Compound; Case; Theory; Remark; Nearest Cu neighbour distance from the Ta solute [Å]; Nearest Ti neighbour distance from the Ta solute [Å]; Hirshfeld-partitioned magnetic moment of solute Ta [μB]; Voronoi volume of the Ta solute [Å³]
Ta at the coincidence-site interface formed by joining Cu(111) to Ti(0001); ground-state site, 1 solute atom / 0.66 nm², 4:3 surface-cell match, in-plane rotation 30°, strain in Ti -0.6% and -0.6%; DFT (r2SCAN); an idealized interface, with no sites tried inside the Ti; 2.55; 2.60; 0.00; 13.7